Calculated properties

tetragonal SrCa2LaIr (P4/mmm), (110) slab by PET-MAD, on structures that it relaxed and DFT didn't (remark: on (110), with the saddle 1.08 eV below the gas) => E_a(N2(g) dissociative adsorption, MLIP//MLIP) 0.00 eV
rhombohedral Pt4SnGe3Te4 (R3), temperature: 300, bands: hse06, carriers: holes, doping: 19 by strained cells' levels (r2SCAN, without spin-orbit coupling) => hole deformation potential 2.3 eV